Simulation summary

Within HSE06 hybrid DFT, Ru on Hf's site in monoclinic HfO2 (P21/c) (charge -1, spin 1/2, about C1 symmetry, nucleus: Ru with 6 O at 1.99 to 2.23 Å, part of the defect and with the most spin) (remark: transition-metal guests' couplings missed their lab check; the orbital term is left out, and may be large) is found to have an A_iso(¹⁰¹Ru) of 74.9 MHz and a b(¹⁰¹Ru) [A∥ = a + 2b] of -29.7 MHz.